Computed values

Calculations on the reaction Si2Cl6(g) → SiCl3* + SiCl3* (dissociative adsorption) at the two atoms of one dimer (bare Si and bare Si) on H/Si(001)-(2×1), H-covered everywhere but the reaction site (cell cross-section 2.36 nm² parallel to the surface) with r²SCAN+rVV10 (remark: not checked against measurements) yield a pre-reaction adsorption energy, negative when bound of -0.51 eV and a product energy referenced to the separated reactants of -3.00 eV.